Simulation summary

Calculations on H2 adsorbed on Ir(111) already carrying 23.3 B adatoms per square nanometre (1.03 nm² cell) with rev-vdW-DF2 (remark: this method missed its lab check on clean surfaces; the search may have missed a lower arrangement of the layer) yield an adsorption energy (negative if bound) of -0.09 eV and a change in adsorption energy from the clean surface (positive if weaker) of -0.04 eV.

Calculations on adsorbed CH3C(CH2)CH3 on Ru(0001) with rev-vdW-DF2 (remark: this method missed its lab check) yield an adsorption energy (negative if bound) of -1.48 eV and a formation energy (against CH4(g) and H2(g)) of 1.82 eV.

Calculations on α-cristobalite SiO2(101) (4.9 single silanols per nm²) with adsorbed CF3COOH (coverage 0.61 per nm², intact) with rev-vdW-DF2//r2SCAN+rVV10 (remark: the same calculation in r2SCAN+rVV10 missed its lab check) yield an adsorption energy (negative if bound) of -0.82 eV.

Calculations on HfCp2Me2 adsorbed on amorphous HfO2 with 6.7 OH per nm² (coverage 0.84 per nm², intact) with ωB97M-V//r2SCAN+rVV10 (remark: not checked against measurements; one small patch, and a learned potential made the glass) yield an adsorption energy (negative if bound) of -1.31 eV.

With r2SCAN+rVV10//rev-vdW-DF2, we obtain for HCOOH adsorbed on Mo(110) already carrying 10.7 F adatoms per square nanometre (1.12 nm² cell) (remark: the same calculation in rev-vdW-DF2 missed its lab check on clean surfaces; the layer rearranges into a higher form than its reference, and a lower one may exist; the layer has a lower arrangement that the search missed) an adsorption energy (negative if bound) of -1.69 eV and a change in adsorption energy from the clean surface (positive if weaker) of 0.25 eV.

Calculations on bis(N,N'-diisopropylacetamidinato)cobalt adsorbed on hydroxylated α-Al2O3(0001), with 15.3 bridging OH per nm² (coverage 0.73 per nm², intact) with r2SCAN+rVV10 (remark: not checked against measurements) yield an adsorption energy (negative if bound) of -1.28 eV.

With HSE06-D3//r2SCAN+rVV10, we obtain for HF adsorbed on bare zinc-blende ZnS(110) (coverage 0.82 per nm², intact) (remark: the same calculation in r2SCAN+rVV10 missed its lab check) an adsorption energy (negative if bound) of -0.55 eV.

With ωB97M-V//r2SCAN+rVV10, we obtain for H2 adsorbed on amorphous Si3N4 (NH2: 4.3 nm⁻², NH: 4.3 nm⁻²) (coverage 0.86 per nm², intact) (remark: not checked against measurements; one small patch, and a learned potential made the glass; the surface is metastable, as it has a lower form) an adsorption energy (negative if bound) of -0.12 eV.

Calculations on cyclopentadiene adsorbed on W(110) with rev-vdW-DF2 (remark: this method missed its lab check) yield an adsorption energy (negative if bound) of -2.60 eV and a formation energy (against CH4(g) and H2(g)) of 3.40 eV.

With RPA+rSE@PBEsol//r2SCAN+rVV10, we obtain for AlMe2Cl adsorbed on Si(111) with one Cl on each top Si atom (coverage 0.87 per nm², intact) (remark: not checked against measurements; counts from the monomer, though the vapour can be largely dimers) an adsorption energy (negative if bound) of -0.37 eV.

Calculations on AlH2F surface species on an Al3Ti(110) slab with aluminum termination with RPBE//rev-vdW-DF2 (remark: the same calculation in rev-vdW-DF2 missed its lab check) yield an adsorption energy (negative if bound) of -1.39 eV and a formation energy (against Al(s), HF(g) and H2(g)) of -1.81 eV.

With rev-vdW-DF2, we obtain for the adsorbed CH3OH species on the N-terminated (10-11) facet of ε-phase TaN (remark: this method missed its lab check) an adsorption energy (negative if bound) of -1.49 eV and a formation energy (against CH4(g), H2O(g) and H2(g)) of -0.31 eV.

Calculations on ZnEt2 adsorbed on bare TiN(111), ending in Ti (coverage 0.68 per nm², intact) with r2SCAN+rVV10 (remark: this method missed its lab check; the slab's magnetism is unchecked; the slab's magnetism is probably much exaggerated; at best metastable, as a reacted form is lower in r2SCAN+rVV10) yield an adsorption energy (negative if bound) of -2.59 eV.

With rev-vdW-DF2, we obtain for atomic I adsorbed on Si-terminated CoSi2(111) precovered with 16.1 Si per nm² (1.12 nm² cell) (remark: this method missed its lab check on clean surfaces) an adsorption energy (negative if bound) of -2.55 eV and a change in adsorption energy from the clean surface (positive if weaker) of -0.03 eV.

Calculations on adsorbed SiCl(CH3)3 on Ni(111) with RPBE//rev-vdW-DF2 (remark: the same calculation in rev-vdW-DF2 missed its lab check) yield an adsorption energy (negative if bound) of 0.34 eV and a formation energy (against CH4(g), SiH4(g), HCl(g) and H2(g)) of 0.43 eV.

With ωB97M-V//r2SCAN+rVV10, we obtain for H2S adsorbate on a fluorinated m-ZrO2(-111) slab, 18.0 F atoms/nm² (coverage 0.75 per nm², intact) (remark: not checked against measurements; the surface is metastable, as it has a lower form; a bond of the surface opens) an adsorption energy (negative if bound) of -0.63 eV.

With RPBE-D3//r2SCAN+rVV10, we obtain for TaCl5 on clean amorphous InGaZnO4 (coverage 0.86 per nm², intact) (remark: not checked against measurements; partly dissociated, with a bond stretched by over 18%; one small patch, and a learned potential made the glass; a bond of the surface opens) an adsorption energy (negative if bound) of -3.06 eV.

Calculations on SiH3(NiPr2) adsorbed on monolayer MoS2 (freestanding) (coverage 0.72 per nm², intact) with r2SCAN+rVV10 (remark: not checked against measurements) yield an adsorption energy (negative if bound) of -0.53 eV.

With RPBE//rev-vdW-DF2, we obtain for RhF3 adsorbed on Rh(111) (remark: the same calculation in rev-vdW-DF2 missed its lab check; some starts fell apart, so it may be short-lived) an adsorption energy (negative if bound) of -2.51 eV and a formation energy (against Rh(s), HF(g) and H2(g)) of 1.72 eV.

Calculations on adsorbed NH3 on clean In0.5Ga0.5As(110) (coverage 0.69 per nm², intact) with rev-vdW-DF2//r2SCAN+rVV10 (remark: the same calculation in r2SCAN+rVV10 missed its lab check; the alloy is an ordered stand-in) yield an adsorption energy (negative if bound) of -1.09 eV.

With r2SCAN+rVV10//rev-vdW-DF2, we obtain for MoF4 adsorbed on Si-terminated Mo3Si(110) (remark: the same calculation in rev-vdW-DF2 missed its lab check; a bond is so stretched that an adsorbate may be little more than its pieces) an adsorption energy (negative if bound) of -3.32 eV and a formation energy (against Mo(s), HF(g) and H2(g)) of -3.33 eV.

Calculations on H2O2 adsorption complex on hydroxylated rutile SnO2(110) (4.7 terminal OH/nm², 4.7 bridging OH/nm²) (coverage 0.78 per nm², intact) with rev-vdW-DF2//r2SCAN+rVV10 (remark: not checked against measurements; depends on the slab's thickness) yield an adsorption energy (negative if bound) of -0.61 eV.

With RPBE-D3//r2SCAN+rVV10, we obtain for PCl3 adsorbed on Si0.5Ge0.5(100)-(2×1), with one H on each dimer atom (coverage 0.82 per nm², intact) (remark: not checked against measurements; one random arrangement of the alloy) an adsorption energy (negative if bound) of -0.32 eV.

Calculations on AlEt2Cl adsorbed on bare Cu(111) (coverage 1.14 per nm², intact) with vdW-DF2 (remark: the same calculation in r2SCAN+rVV10 missed its lab check; counts from the monomer, though the vapour can be largely dimers) yield an adsorption energy (negative if bound) of -0.65 eV.